Computed values

We ran MACE-MPA-0 (machine-learned potential) on In$_2$AlGa$_3$As$_4$Sb$_2$ (#8) and found that its formation energy is -0.2 eV/atom. When RbAg$_2$H$_2$F (#139) is calculated with GGA-PBEsol, the formation energy is -0.4 eV/atom. When NiAu$_4$Ag (#123) is calculated with OFR2, the formation energy is 0.0 eV/atom. We ran DFT-LDA on SbAs3N4O4 (P1) and found that its formation energy is -0.2 eV/atom. When CdTlF$_6$ (#148) is calculated with PET-MAD-S 1.6 (machine-learned potential) (remark: doubtful: it relaxed to a cell whose proportions differ from the given one's by over 8%), the formation energy is -1.8 eV/atom. We ran GGA-PBEsol on Zn$_4$Se$_3$Te (#25) and found that its formation energy is -0.6 eV/atom. We ran HSE on Hf$_2$RhAu$_3$ (#99) and found that its formation energy is -0.7 eV/atom. When ScCu4In (F-43m) is calculated with revTPSS (remark: doubtful: it includes the strain energy of another functional's geometry), the formation energy is -0.3 eV/atom. We ran GGA-PBEsol on Y$_2$Ga (#140) and found that its formation energy is -0.4 eV/atom. When Ti$_3$Te$_4$S$_2$ (#1) is calculated with HSE06+D3(BJ), the formation energy is -1.0 eV/atom. When MgCu6In (P-6m2) is calculated with GGA-PBEsol, the formation energy is 0.0 eV/atom. When ZrInSn2 (P4/mmm) is calculated with PET-OMAD-S (machine-learned potential), the formation energy is -0.2 eV/atom.